Calculated properties

Crystal	Space group	Case	Functional	Remark	Result
Fe<sub>2</sub>MnGe	Cmcm	hydrogen interstitial	DFT (r2SCAN)	in a cell of 16 atoms	H binding energy (one added atom) 0.00 eV; effective volume of one added hydrogen atom 0.1 Å^3
Heusler Ni<sub>2</sub>MnIn	-	(3 3 1) slab	DFT (r2SCAN)	-	surface energy γ 1.59 J m⁻²